gas-phase dissociative ionization e⁻ + GeMe3(Me-amd) → GeMe2(Me-amd) + CH3⁺ + 2 e⁻, Me-amd: N,N'-dimethylacetamidinato; ωB97M-V//ωB97X-D3(BJ) (remark: not checked against measurements); thermodynamic threshold energy at 0 K: 13.15 eV
gas-phase electron-impact dissociative ionization Rh(OH)3 + e⁻ → OH⁺ + Rh(OH)2 + 2e⁻; ωB97M-V//ωB97X-D3(BJ) (remark: not checked against measurements); thermodynamic threshold energy at 0 K: 15.51 eV
gas-phase dissociative ionization e⁻ + SiCl2(OtBu) → SiCl2 + OtBu⁺ (rearranged) + 2 e⁻; PBE0-D3(BJ)//ωB97X-D3(BJ) (remark: not checked against measurements); thermodynamic threshold energy at 0 K: 9.03 eV
gas-phase electron–OsO3F collision process yielding the OsO3⁺ fragment ion, a neutral F atom and 2 free electrons; r2SCAN-D4//ωB97X-D3(BJ) (remark: not checked against measurements); thermodynamic threshold energy at 0 K: 13.99 eV
dissociative electron capture by gaseous NbOCl to give NbO⁻ and atomic chlorine; r2SCAN-D4//ωB97X-D3(BJ) (remark: not checked against measurements); thermodynamic threshold energy at 0 K: 3.65 eV
gas-phase dissociative ionization e⁻ + CHCl=CHCl → CHClCH + Cl⁺ + 2 e⁻, parent molecule: (Z)-1,2-dichloroethylene; ωB97M-V//ωB97X-D3(BJ); thermodynamic threshold energy at 0 K: 17.05 eV
gas-phase electron-impact dissociative ionization MoOF + e⁻ → O⁺ + MoF + 2e⁻; PBE0-D3(BJ)//ωB97X-D3(BJ) (remark: not checked against measurements); thermodynamic threshold energy at 0 K: 20.06 eV
gas-phase dissociative ionization e⁻ + PH2Ph → PH2 + Ph⁺ + 2 e⁻; r2SCAN-D4//ωB97X-D3(BJ) (remark: not checked against measurements); thermodynamic threshold energy at 0 K: 11.44 eV
gas-phase electron–GeF3Cl collision process yielding the GeF3⁺ fragment ion, a neutral Cl atom and 2 free electrons; CCSD(T)//ωB97X-D3(BJ) (remark: not checked against measurements); thermodynamic threshold energy at 0 K: 14.10 eV
gas-phase dissociative electron attachment e⁻ + Te(tBu)2 → Te(tBu) + tBu⁻; ωB97M-V//ωB97X-D3(BJ) (remark: not checked against measurements); thermodynamic threshold energy at 0 K: 2.03 eV
gas-phase dissociative electron attachment e⁻ + Mn(MeCp)(CO) → Mn(CO)⁻ + MeCp; PBE0-D3(BJ)//ωB97X-D3(BJ) (remark: not checked against measurements); thermodynamic threshold energy at 0 K: 2.71 eV
gas-phase ion-pair formation e⁻ + HfCl4(NMe3) → HfCl3(NMe3)⁺ + Cl⁻ + e⁻; r2SCAN-D4//ωB97X-D3(BJ) (remark: not checked against measurements); thermodynamic threshold energy at 0 K: 6.86 eV
the gas-phase dissociative electron attachment e⁻ + RuCl(OH) → Ru(OH)⁻ + Cl; r2SCAN-D4//ωB97X-D3(BJ) (remark: not checked against measurements; a ground state's spin is unsure); thermodynamic threshold energy at 0 K: 3.33 eV
the gas-phase dissociative ionization e⁻ + MoCp(NH2) → Mo(NH2) + Cp⁺ + 2 e⁻; r2SCAN-D4//ωB97X-D3(BJ) (remark: not checked against measurements; a structure keeps a stray imaginary mode); thermodynamic threshold energy at 0 K: 11.78 eV
gas-phase ion-pair formation e⁻ + Hf(NMe2)3(OH) → Hf(NMe2)3⁺ + OH⁻ + e⁻; B2GP-PLYP-D3(BJ)//ωB97X-D3(BJ) (remark: not checked against measurements); thermodynamic threshold energy at 0 K: 9.25 eV
Cl⁻ production by DEA to gas-phase SnOCl with SnO as the neutral fragment; PBE0-D3(BJ)//ωB97X-D3(BJ) (remark: not checked against measurements); thermodynamic threshold energy at 0 K: -1.42 eV
the gas-phase dissociative ionization e⁻ + AlCl3(SMe2) → AlCl2(SMe2) + Cl⁺ + 2 e⁻; r2SCAN-D4//ωB97X-D3(BJ) (remark: not checked against measurements); thermodynamic threshold energy at 0 K: 18.18 eV
the gas-phase dissociative ionization e⁻ + FeH(CO)2 → FeH(CO)⁺ + CO + 2 e⁻; CCSD(T)//ωB97X-D3(BJ) (remark: not checked against measurements; a large triples correction; a ground state's spin is unsure); thermodynamic threshold energy at 0 K: 8.42 eV
the gas-phase ion-pair formation e⁻ + BCl → B⁺ + Cl⁻ + e⁻; PBE0-D3(BJ)//ωB97X-D3(BJ) (remark: not checked against measurements); thermodynamic threshold energy at 0 K: 10.37 eV
the gas-phase dissociative electron attachment e⁻ + Mg(NHMe)2 → Mg(NHMe)⁻ + NHMe; ωB97M-V//ωB97X-D3(BJ) (remark: not checked against measurements); thermodynamic threshold energy at 0 K: 2.11 eV
H⁻ production by DEA to gas-phase Ru(O)H2 with Ru(O)H as the neutral fragment; B2GP-PLYP-D3(BJ)//ωB97X-D3(BJ) (remark: not checked against measurements); thermodynamic threshold energy at 0 K: 2.21 eV
gas-phase ion-pair formation e⁻ + GaMe(OSiH3) → Ga(OSiH3)⁺ + CH3⁻ + e⁻; PBE0-D3(BJ)//ωB97X-D3(BJ) (remark: not checked against measurements); thermodynamic threshold energy at 0 K: 10.43 eV
the gas-phase dissociative electron attachment e⁻ + SiH2Cl2 → SiH2Cl + Cl⁻; CCSD(T)//ωB97X-D3(BJ) (remark: not checked against measurements); thermodynamic threshold energy at 0 K: 1.19 eV
gas-phase electron–CHBr collision process yielding the CBr⁺ fragment ion, a neutral H atom and 2 free electrons; CCSD(T)//ωB97X-D3(BJ) (remark: a ground state's spin is unsure; spin-contaminated); thermodynamic threshold energy at 0 K: 12.00 eV
gas-phase electron-impact dissociative ionization InBr3(C2H4) + e⁻ → C2H4⁺ + InBr3 + 2e⁻; r2SCAN-D4//ωB97X-D3(BJ) (remark: not checked against measurements); thermodynamic threshold energy at 0 K: 10.69 eV
the gas-phase ion-pair formation e⁻ + CoFCl → CoF⁺ + Cl⁻ + e⁻; CCSD(T)//ωB97X-D3(BJ) (remark: not checked against measurements); thermodynamic threshold energy at 0 K: 9.49 eV
the gas-phase dissociative ionization e⁻ + BOBr → BO + Br⁺ + 2 e⁻; r2SCAN-D4//ωB97X-D3(BJ) (remark: not checked against measurements); thermodynamic threshold energy at 0 K: 16.15 eV
reaction RhCl(CO)3(g) + e⁻ → RhCl(CO)2⁻(g) + CO(g); PBE0-D3(BJ)//ωB97X-D3(BJ) (remark: not checked against measurements); thermodynamic threshold energy at 0 K: -0.86 eV
the gas-phase ion-pair formation e⁻ + C2F3Br → CFBr⁺ + CF2⁻ + e⁻, parent molecule: bromotrifluoroethylene; ωB97M-V//ωB97X-D3(BJ) (remark: not checked against measurements); thermodynamic threshold energy at 0 K: 13.20 eV
the gas-phase ion-pair formation e⁻ + WO(OH) → W(OH)⁺ + O⁻ + e⁻; CCSD(T)//ωB97X-D3(BJ) (remark: not checked against measurements); thermodynamic threshold energy at 0 K: 13.69 eV
gas-phase dissociative electron attachment e⁻ + HfCp(NMe2)3 → HfCp(NMe2)2⁻ + NMe2; PBE0-D3(BJ)//ωB97X-D3(BJ) (remark: not checked against measurements); thermodynamic threshold energy at 0 K: 3.72 eV
gas-phase dissociative ionization e⁻ + ZrMeF → ZrMe + F⁺ + 2 e⁻; PBE0-D3(BJ)//ωB97X-D3(BJ) (remark: not checked against measurements; a ground state's spin is unsure); thermodynamic threshold energy at 0 K: 24.14 eV